Mo(C₆H₆)₂* → Mo(cyclo[CCHCHCHCHCH])(C₆H₆)* + H* on Mo(321) with 1.2 C₆H₆ per nm² adsorbed beforehand, A = 1.67 nm² | rev-vdW-DF2 (remark: this method missed its lab check on clean surfaces' barriers; the clean surface was searched harder than the layer; DFT didn't follow the whole path) | energy of the transition state less that on the clean surface, both relative to the gas: 0.78 eV
the reaction Rh(acac)(CO)2* → Rh(CH3C(O)CHC(CH2)O)(CO)2* + H* on Rh(211) precovered with 7.9 NH per nm², 1.78 nm² cell, acac: acetylacetonate | RPBE//rev-vdW-DF2 (remark: it binds differently on the clean surface) | energy of the transition state less that on the clean surface, both relative to the gas: 2.94 eV
SiCl₂(a) → SiCl(a) + Cl(a) on Si-terminated Mo₃Si(110) predosed to a coverage of 14.8 N atoms/nm², A = 1.35 nm² | r2SCAN+rVV10//rev-vdW-DF2 (remark: the same calculation in rev-vdW-DF2 missed its lab check on clean surfaces' barriers; the layer has a lower arrangement that the search missed; the surface itself rearranges; may include a further rebuilding of the surface) | energy of the transition state less that on the clean surface, both relative to the gas: 0.07 eV
conversion of adsorbed Ir(acac)3 into adsorbed Ir(CH₃C(O)CC(CH₃)O)(acac)2 plus adsorbed H on Ir(111) covered beforehand with 3.7 CH₃ per nm², 1.61 nm² cell, acac: acetylacetonate | RPBE//rev-vdW-DF2 | energy of the transition state less that on the clean surface, both relative to the gas: 1.66 eV
reaction SiHCl₃* → SiHCl₂* + Cl* on Ru/Si-terminated CsCl-type RuSi(110) with 2.1 trimethylenemethane (tmm) per nm² preadsorbed, 0.97 nm² cell, tmm: trimethylenemethane | r2SCAN+rVV10//rev-vdW-DF2 (remark: the same calculation in rev-vdW-DF2 missed its lab check on clean surfaces' barriers; the clean surface's value is doubtful) | energy of the transition state less that on the clean surface, both relative to the gas: -0.02 eV
SiH₂CH₃–H bond-breaking step SiH₃CH₃* → SiH₂CH₃* + H* on Ni-terminated δ-Ni₂Si(100) (b < a < c) with 13.4 Si nm⁻² preadsorbed, A = 1.05 nm² | optB88-vdW//rev-vdW-DF2 (remark: the same calculation in rev-vdW-DF2 missed its lab check on clean surfaces' barriers; the surface itself rearranges; it binds differently on the clean surface) | energy of the transition state less that on the clean surface, both relative to the gas: 1.73 eV
CH₃OH(ads) → CH₂OH(ads) + H(ads) on acetylacetonate-covered Ru(10-15) (1.8 ligands/nm²), 1.69 nm² cell, acac: acetylacetonate | r2SCAN+rVV10//rev-vdW-DF2 (remark: the same calculation in rev-vdW-DF2 missed its lab check on clean surfaces' barriers; the clean surface's cell may differ in width) | energy of the transition state less that on the clean surface, both relative to the gas: 0.00 eV
bond scission in Si₃H₈* yielding SiH₃SiHSiH₃* + H* on Si-terminated NbSi₂(10-12) after adsorption of an additional 13.7 Si atoms nm⁻², A = 1.53 nm² | optB88-vdW//rev-vdW-DF2 (remark: the same calculation in rev-vdW-DF2 missed its lab check on clean surfaces' barriers; the layer has a lower arrangement that the search missed; it binds differently on the clean surface) | energy of the transition state less that on the clean surface, both relative to the gas: 0.85 eV
SiF₄(ads) → SiF₃(ads) + F(ads) on Si-terminated PtSi(011), axes b < a < c, at an Si precoverage of 10.1 nm⁻², A = 1.58 nm² | optB88-vdW//rev-vdW-DF2 (remark: the same calculation in rev-vdW-DF2 missed its lab check on clean surfaces' barriers; the clean surface was searched harder than the layer) | energy of the transition state less that on the clean surface, both relative to the gas: -0.05 eV
decomposition of Al(CH₃)₃* to Al(CH₃)₂* + CH₃* on F-covered Al/Rh-terminated RhAl(110) at 11.9 F/nm², A = 1.01 nm² | RPBE//rev-vdW-DF2 (remark: the layer has a lower arrangement that the search missed; the saddle has no imaginary mode on a rigid slab; the surface itself rearranges; counts from the reactant's rearranged layer; may include a further rebuilding of the surface; it binds differently on the clean surface; the clean surface's value is doubtful) | energy of the transition state less that on the clean surface, both relative to the gas: 0.15 eV
the reaction Ru(chd)(CO)3* → Ru(chd)(CO)2* + CO* on Al-terminated RuAl(100) precovered with 22.3 Ru per nm², 1.61 nm² cell, chd: 1,3-cyclohexadiene | r2SCAN+rVV10//rev-vdW-DF2 (remark: the same calculation in rev-vdW-DF2 missed its lab check on clean surfaces' barriers; the barrier may be too high, as the path starts above the reactants' lowest state; may include the slab's own magnetism; the search may have missed a lower arrangement of the layer; it binds differently on the clean surface) | energy of the transition state less that on the clean surface, both relative to the gas: -4.11 eV
reaction AlH3(N(CH3)3)* → AlH3* + N(CH3)3* on Al-terminated γ-TiAl(110) precovered with 7.3 Br per nm², A = 1.37 nm² | r2SCAN+rVV10//rev-vdW-DF2 (remark: the same calculation in rev-vdW-DF2 missed its lab check on clean surfaces' barriers; the layer has a lower arrangement that the search missed; the barrier may be too high, as the path starts above the reactants' lowest state; the saddle has no imaginary mode on a rigid slab; the surface itself rearranges; counts from the reactant's rearranged layer; the top may be too high, as its layer is in a higher form than the reactant's; may include a further rebuilding of the surface; the slab's lower magnetic state isn't used) | energy of the transition state less that on the clean surface, both relative to the gas: 0.02 eV
SiCl₃OH* splitting into SiCl₃* and OH* on the (112) facet of tetragonal WSi₂, Si-terminated, with 12.9 O per nm² preadsorbed, A = 1.24 nm² | r2SCAN+rVV10//rev-vdW-DF2 (remark: the same calculation in rev-vdW-DF2 missed its lab check on clean surfaces' barriers; the surface itself rearranges; may include a further rebuilding of the surface; only an estimate, as no saddle converged; it binds differently on the clean surface; the clean surface's value is doubtful) | energy of the transition state less that on the clean surface, both relative to the gas: 0.53 eV
the reaction AlH(CH3)2* → AlH(CH3)* + CH3* on Al-terminated Al3Ta(110) precovered with 8.6 CH3O per nm², 1.4 nm² cell | r2SCAN+rVV10//rev-vdW-DF2 (remark: the same calculation in rev-vdW-DF2 missed its lab check on clean surfaces' barriers; the layer has a lower arrangement that the search missed; the surface itself rearranges; the layer rearranges into a higher form than its reference, and a lower one may exist; only an estimate, as no saddle converged; it binds differently on the clean surface) | energy of the transition state less that on the clean surface, both relative to the gas: 1.88 eV
reaction Co(tmeda)Cl2* → Co(CH3N(CH3)CH2CHN(CH3)CH3)Cl2* + H* on Si-terminated CoSi2(111) precovered with 5.4 CH3 per nm², 1.49 nm² cell, tmeda: tetramethylethylenediamine | r2SCAN+rVV10//rev-vdW-DF2 (remark: the same calculation in rev-vdW-DF2 missed its lab check on clean surfaces' barriers; the surface itself rearranges; the clean surface was searched harder than the layer; only an estimate, as no saddle converged; the clean surface's value is doubtful) | energy of the transition state less that on the clean surface, both relative to the gas: 0.60 eV
reaction Mo((CH3)3CN)2(N(CH3)2)2* → Mo(CH3C(CH2)(CH3)N)((CH3)3CN)(N(CH3)2)2* + H* on Si-terminated tetragonal MoSi2(112) precovered with 1.8 (CH3)3CN per nm², A = 1.65 nm² | optB88-vdW//rev-vdW-DF2 (remark: the same calculation in rev-vdW-DF2 missed its lab check on clean surfaces' barriers; the surface itself rearranges; it binds differently on the clean surface) | energy of the transition state less that on the clean surface, both relative to the gas: 1.46 eV
HI* → H* + I*, NiSi(111), Ni/Si-terminated, 6.0 I·nm⁻² pre-adsorbed, A = 1.16 nm² | rev-vdW-DF2 (remark: this method missed its lab check on clean surfaces' barriers; the clean surface was searched harder than the layer; the clean surface's value is doubtful) | energy of the transition state less that on the clean surface, both relative to the gas: 0.77 eV
reaction SiH3CH3* → SiH2CH3* + H* on Si-terminated IrSi(011) (axes b < a < c) precovered with 2.5 CH2CHCH2 per nm², A = 1.57 nm² | optB88-vdW//rev-vdW-DF2 (remark: the same calculation in rev-vdW-DF2 missed its lab check on clean surfaces' barriers; the clean surface's value is doubtful) | energy of the transition state less that on the clean surface, both relative to the gas: 0.30 eV
elementary step CH₃(ads) → CH₂(ads) + H(ads) on CoSi(100) terminated by both Co and Si, at CH₃ precoverage of 6.8 nm⁻², A = 1.17 nm² | optB88-vdW//rev-vdW-DF2 (remark: the same calculation in rev-vdW-DF2 missed its lab check on clean surfaces' barriers) | energy of the transition state less that on the clean surface, both relative to the gas: 0.61 eV
reaction NiCp(NO)* → Ni(cyclo[CCHCHCHCH])(NO)* + H* on Si-terminated NiSi2(111) precovered with 2.6 N(CH3)2 per nm², A = 1.15 nm² | optB88-vdW//rev-vdW-DF2 (remark: the same calculation in rev-vdW-DF2 missed its lab check on clean surfaces' barriers; the barrier may be too low, as DFT didn't follow the whole path; it binds differently on the clean surface) | energy of the transition state less that on the clean surface, both relative to the gas: 0.40 eV